Formula & Method & TS C···H distance (bond cleavage) [Å] & Imaginary frequency of the transition state (magnitude, rigid slab) [1/cm] & net Bader charge on the adsorbate in the activated complex [e] & Zero-point vibrational energy correction to the forward reaction barrier [eV] \\
\hline
the reaction CH2C(CH2)CHO* → CH2C(CH2)CO* + H* on Ru(10-11) & rev-vdW-DF2 & 1.56 & 795 & -0.93 & -0.09 \\